Simulation summary

- an isolated pair of neutral As and Bi atoms, lowest electronic state found, head-on collision, by centre-of-mass energy: scalar-relativistic Hartree-Fock (remark: not checked against measurements) minimum internuclear distance at a collision energy of 300 eV 0.954 angstrom, minimum internuclear distance at a collision energy of 1000 eV 0.706 angstrom, minimum internuclear distance at a collision energy of 3000 eV 0.514 angstrom
- diamond cubic Si, Al_i center, q = +1, n_def = 1 × 10²⁰ cm⁻³, no scattering by free carriers: r²SCAN + T-matrix and Boltzmann transport (remark: this method missed its lab check on dopants that give free carriers) average defect scattering rate of 1 THz phonons from the force-constant difference alone 0.015 ns⁻¹, average defect scattering rate of 1.5 THz phonons from the force-constant difference alone 0.080 ns⁻¹, average defect scattering rate of 2 THz phonons from the force-constant difference alone 0.30 ns⁻¹, average defect scattering rate of 3 THz phonons from the force-constant difference alone 4.0 ns⁻¹, average defect scattering rate of 4 THz phonons from the force-constant difference alone 36 ns⁻¹, average defect scattering rate of 6 THz phonons from the force-constant difference alone 42 ns⁻¹
- beta-Ga2O3, P_O center, 3-fold O site (bonded to 2 tetrahedral Ga), q = -1, off-site P, without phonon–carrier scattering, defect density 1e20 cm⁻³, orientational average: r²SCAN + T-matrix and Boltzmann transport (remark: this method missed its lab check on dopants that give free carriers; the defect's scattering is probably a little low; probably a little high, from the phonon mesh) lattice thermal conductivity reduction at room temperature 24 %, added lattice thermal resistivity Δ(1/κL) at room temperature 17 m K/kW
- a-InGaZnO (In:Ga:Zn = 4:2:3), H atom (neighbours Ga at 1.59 Å (which has 3 O); nearest O at 2.42 and 2.50 Å) at an O vacancy holding two H (charge +2; as one H on metal and a hydroxyl; the missing O was bonded to 2 In and 2 Ga; nearest metals Ga at 1.8 Å, Ga at 2.2 Å, In at 2.4 Å, In at 2.5 Å and Zn at 3.5 Å): HSE06 on r²SCAN geometries (remark: such values missed their lab check, which had only other elements; a learned potential made the glass) quadrupolar coupling C_Q(²H) 0.068 MHz, EFG asymmetry parameter η 0.05
- zincite (ZnO), Vac_O–Vac_Zn pair, charge +2, spin 1, about Cs symmetry, nucleus: O with 4 Zn at 1.95 to 1.98 Å, 3.04 Å from the atom with the most spin, mean of 2 alike, the higher in isotropic coupling's size of 2 such: r²SCAN on HSE06 geometries electric quadrupole interaction constant eQV_zz/h of O-17 -0.70 MHz, net spin within the atom's Voronoi cell 0.045 electrons
- OH adlayer on Si-terminated NbSi2(10-12), simulation cell of 1.53 nm² in the surface plane: RPBE//rev-vdW-DF2 (remark: not checked against measurements; lies above a mixture of thinner and denser layers in rev-vdW-DF2) adsorbate formation energy averaged over the layer, 5.9 nm⁻², with chemical potentials set by H2O(g) and H2(g) -0.70 eV
- an isolated pair of neutral Mn and In atoms, lowest electronic state found, spin-unrestricted: scalar-relativistic r²SCAN (remark: spin-contaminated, so the true ground state's may differ) net number of unpaired electrons at 0.45 Å 0.00, net number of unpaired electrons at 0.9 Å 0.00, net number of unpaired electrons at 1.2 Å 2, net number of unpaired electrons at 1.3 Å 2, net number of unpaired electrons at 1.4 Å 4, net number of unpaired electrons at 1.5 Å 4
- reaction BrF2(g) + e⁻ → BrF⁺(g) + F⁻(g) + e⁻: r²SCAN-D4//ωB97X-D3(BJ) (remark: not checked against measurements) thermochemical threshold Eth(0 K) 9.97 eV